| Crystal | Case | Theory | Remark | Effective correlation energy U for defect charge q = -1 [eV] |
|---|---|---|---|---|
| C substituting for Si close to the interface of SiO$_2$ with the polar 4H-SiC surfaces | SiO$_2$/4H-SiC interface #2 (C-face, (000$\bar{1}$)), 1.3 Å on the amorphous SiO$_2$ side, bonded to 4 O | r2SCAN | one site in one model; includes a wider rearrangement of the stack; involves a charge that breaks a bond of the interface's own; the same calculation in HSE06 missed its lab check | 0.12 |